DFT (PBEsol) gives LiNbTeO6 (R3) a ΔE_f of -1.94 eV per atom.
r2SCAN meta-GGA gives LaHf2Zn (P4/mmm) a ΔE_f of 0.06 eV per atom.
MS2 gives Ga4AlP2As3 (R3m) (remark: doubtful: it includes the strain energy of another functional's geometry) a ΔE_f of -0.44 eV per atom.
vdW-DF2 gives Ga2InAu (P4/mmm) (remark: doubtful: it relaxed to a cell whose proportions differ from the given one's by over 8%) a ΔE_f of -0.07 eV per atom.
r2SCAN meta-GGA predicts that GaBa2O3Br (P4/nmm) has a ΔE_f of -2.58 eV per atom.
DFT (PBEsol) gives SnHgCd2S4 (Pmm2) a ΔE_f of -0.39 eV per atom.
mBEEF predicts that CaPdAlSi2 (I-4m2) has a ΔE_f of -0.65 eV per atom.
DFT-LDA predicts that MgCdZn3Se5 (Imm2) has a ΔE_f of -0.74 eV per atom.